[r²SCAN] tetragonal P42/nmc ZrO2 with Sr substituting 6.25% of the cation sites and charge-compensating vacancies on 3.12% of the O sites, Zr30Sr2O62 SQS supercell, one configuration, matched to the polar phase's (111) plane at +2% biaxial strain, own lowest-energy orientation (remark: the same calculation in r2SCAN+rVV10 missed its lab check; the tetragonal cell has distorted in this method): energy relative to the monoclinic film = -24.1 meV per formula unit